Formula & Symmetry & Functional & Result \\
\hline
La$_4$Pd$_{12}$P & I4mm, tetragonal & r2SCAN & Bader partial charge averaged over La sites 1.54 e; Bader partial charge averaged over Pd sites -0.49 e; Bader partial charge averaged over P sites -0.27 e \\
LiCuZrS$_3$ & P2$_1$/m, monoclinic & r2SCAN & Bader partial charge averaged over Li sites 0.90 e; Bader partial charge averaged over Cu sites 0.41 e; Bader partial charge averaged over Zr sites 2.13 e; Bader partial charge averaged over S sites -1.15 e \\
YbRh$_2$SiP & I4mm, tetragonal & r2SCAN & Bader partial charge averaged over Yb sites 1.49 e; Bader partial charge averaged over Rh sites -0.66 e; Bader partial charge averaged over Si sites 0.72 e; Bader partial charge averaged over P sites -0.89 e \\
Y$_5$Sn$_3$C & P6$_3$/mcm, hexagonal & r2SCAN & Bader partial charge averaged over Y sites 1.61 e; Bader partial charge averaged over Sn sites -1.95 e; Bader partial charge averaged over C sites -2.20 e \\
Sr$_2$GaGe & P2$_1$/m, monoclinic & r2SCAN & Bader partial charge averaged over Sr sites 1.31 e; Bader partial charge averaged over Ga sites -1.07 e; Bader partial charge averaged over Ge sites -1.56 e \\
Sr$_2$NiB$_{10}$ & Pbam, orthorhombic & r2SCAN & Bader partial charge averaged over Sr sites 1.47 e; Bader partial charge averaged over Ni sites 0.05 e; Bader partial charge averaged over B sites -0.30 e \\
Zr$_5$Mn$_4$Zn & P4/mmm, tetragonal & r2SCAN & Bader partial charge averaged over Zr sites 0.82 e; Bader partial charge averaged over Mn sites -0.75 e; Bader partial charge averaged over Zn sites -1.09 e \\
CaCo$_2$(P$_2$O$_7$)$_2$ & P1, triclinic & r2SCAN+U & Bader partial charge averaged over Ca sites 1.67 e; Bader partial charge averaged over Co sites 1.87 e; Bader partial charge averaged over P sites 3.89 e; Bader partial charge averaged over O sites -1.50 e \\
Er7Ni2Te2 & Imm2 & r2SCAN & Bader partial charge averaged over Er sites 1.13 e; Bader partial charge averaged over Ni sites -2.39 e; Bader partial charge averaged over Te sites -1.57 e \\
BePH$_3$ & C2, monoclinic & r2SCAN+rVV10 & Bader partial charge averaged over Be sites 1.62 e; Bader partial charge averaged over P sites 0.21 e; Bader partial charge averaged over H sites -0.61 e \\
Y$_2$RuSn$_2$ & Ibam, orthorhombic & r2SCAN & Bader partial charge averaged over Y sites 1.54 e; Bader partial charge averaged over Ru sites -1.33 e; Bader partial charge averaged over Sn sites -0.87 e \\
Ru$_2$RhGa$_3$ & Cmmm, orthorhombic & r2SCAN & Bader partial charge averaged over Ru sites -0.59 e; Bader partial charge averaged over Rh sites -0.65 e; Bader partial charge averaged over Ga sites 0.61 e \\